According to r²SCAN+rVV10, BiTaF8 (P2_1/m) has an exfoliation energy of 22.0 meV/Å², an exfoliation energy E_exf of 53 meV per atom and a monolayer ionization energy of 9.34 eV.

At the r²SCAN+rVV10 level, TiSnO3 (P2_1/m) shows an exfoliation energy of 40.1 meV/Å², an exfoliation energy E_exf of 98 meV per atom and an exfoliation energy E_exf with the layer frozen at its bulk geometry of 52.0 meV/Å².